Calculated properties

Compound  Space group  System  Functional  Remark  Result
amorphous oxide with a metal composition of In:Ga:Zn = 3:1:2  -  O atom (bonded to 2 In and 1 Zn; 3.91 Å from the defect) at interstitial H (charge +1; as a hydroxyl; nearest metals In at 2.6 Å, In at 2.6 Å, In at 2.7 Å, Ga at 2.8 Å and Ga at 2.9 Å)  LAK on r²SCAN geometries  such values missed their lab check; a learned potential made the glass; the sign means little, as η is near 1  ¹⁷O NMR quadrupolar coupling parameter C_Q -4.27 MHz
Al3Sc  Pm-3m  dissolved Ni, rich conditions defined by equilibrium with the elemental solids or by vacancy formation energies falling to zero, other intermetallic or compound phases disregarded  PBEsol on r²SCAN geometries  the same calculation in r2SCAN missed its lab check  Q (V_Al mechanism, equilibrium, Al-rich, from the most stable site) 2.92 eV; activation energy for Al-vacancy-mediated diffusion at equilibrium under Sc-rich conditions, referenced to the most stable site 2.29 eV
Si  -  oxygen–platinum complex (O_i–Pt_Si), charge -1, spin 1/2, about Cs symmetry, nucleus: Si with 4 Si at 2.36 to 2.37 Å, 5.92 Å from the atom with the most spin, mean of 2 alike  PBEsol on HSE06 geometries  not a gapped ground state in this method; sensitive to the k-mesh  spin density integrated over the atom's Voronoi cell 0.023 electrons
single Sn atom on freestanding monolayer h-BN with a tetravacancy (one B and its three nearest neighbours missing)  -  -  RPBE on r²SCAN+rVV10 geometries  not checked against measurements; assumes that the spin changes freely  permeation barrier across the sheet, referenced to the lowest-energy site 1.87 eV
an isolated pair of neutral Be and Lu atoms  -  lowest electronic state found, relative to the separate atoms  scalar-relativistic Hartree-Fock  not checked against measurements  pair potential V(r) at r = 1 Å 41.60 eV; pair potential V(r) at r = 1.1 Å 27.60 eV; pair potential V(r) at r = 1.2 Å 18.87 eV; pair potential V(r) at r = 1.3 Å 13.37 eV; pair potential V(r) at r = 1.4 Å 9.772 eV; pair potential V(r) at r = 1.5 Å 7.229 eV
clean Mo(110)  -  reaction [C5H7O2]* + Mo(NMe2)4 → NMe2* + [C5H7O2]Mo(NMe2)3* (Mo(NMe2)4 = tetrakis(dimethylamido)molybdenum) at a full inhibitor layer of acetylacetone (enol) (bound by Hacac → C5H7O2* + ½ H2; 3.3 per nm²), less one molecule per cell,, lateral cell area: 1.54 nm²  rev-vdW-DF2//r²SCAN+rVV10  not checked against measurements; an unconfirmed saddle; the reference layer relaxed to a lower form  apparent activation energy relative to the separated reactants 2.74 eV; surface reaction barrier starting from the adsorbed state 3.57 eV
gas-phase dissociation 1-C6H12 → CH3CH2CHCH2CHCH2 + H  -  parent molecule: 1-hexene  PBE0-D3(BJ)//ωB97X-D3(BJ)  not checked against measurements  bond dissociation energy (BDE) at 0 K 4.04 eV
gaseous RhH(PF3)4⁻  -  doublet, anion of: hydridotetrakis(trifluorophosphine)rhodium  ωB97X-D3(BJ)  -  Hirshfeld partial charge on rhodium -0.08 e; Hirshfeld partial charge on hydrogen -0.11 e; least positive Hirshfeld charge on one trifluorophosphine ligand -0.28 e; most positive Hirshfeld charge on one trifluorophosphine ligand -0.17 e; Hirshfeld spin population ρ_spin(Rh) 0.32; Hirshfeld spin population ρ_spin(H) 0.08
hydroxylated (-111) surface of monoclinic HfO2 with 2.3 terminal and 2.3 bridging OH groups per nm²  -  surface O atom (bonded to H, and to C of the adsorbate; 2.1 Å above the adsorbate-free surface's top heavy atom) beside reacted CO2 (turned into CHO3 (with OH from the slab, on Hf)), θ = 0.76 nm⁻²  r²SCAN ΔSCF on r²SCAN+rVV10 geometries  its lab check passed, but had no case like this; other products may be lower  O 1s binding energy (referenced to the vacuum level of the adsorbate-free surface, calibrated to one measured line) 539.41 eV; ΔE_B(O 1s) relative to the substrate line 4.20 eV; O 1s BE shift from the substrate line (initial-state part only) 2.06 eV; core-hole screening contribution to the O 1s BE shift relative to the substrate signal 2.14 eV
aqueous oxidation of the Si-Si bond of Si(OSiH3)3-SiH3 (a cluster model of silicon under its native oxide) by peracetic acid  -  3 additional explicit water molecules, 1 M etchant, stepwise oxidation  ωB97M-V/C-PCM//B3LYP-D4  this method missed its lab check  overall free-energy barrier ΔG‡ (25 °C, largest climb from the reactants or any earlier minimum) 96.8 kJ mol⁻¹; lg(k/s⁻¹) per bond from Eyring theory at 25 °C and c(etchant) = 1 mol/L -4.2
dissociation of SiI2N(C(CH3)(NCH3))(CH3)* into SiIN(C(CH3)(NCH3))(CH3)* and I* on Co/Si-terminated CoSi(100)  -  -  harmonic transition-state theory on RPBE//rev-vdW-DF2  the saddle has no imaginary mode on a rigid slab  log10(k_1/s⁻¹), forward step, T = 200 °C 11.4; log10(k_1/s⁻¹), forward step, T = 300 °C 11.7; log10(k_1/s⁻¹), forward step, T = 400 °C 11.9
α-cristobalite SiO2(101) slab bearing 4.9 single silanols (≡Si-OH) per square nanometer of surface  -  band of the umbrella of CH3 bonded to C (mixed with the wag of CH2 bonded to C and N; 3 modes per cell) at the reacting site after the step O-H* + Hf(NEtMe)4 → O-Hf(NEtMe)3* + HNEtMe, lateral cell size 1.6 nm²  r²SCAN+rVV10  not checked against measurements; the product may have lower forms  IR band intensity per simulation cell (electric field along the surface normal) 6.7 km/mol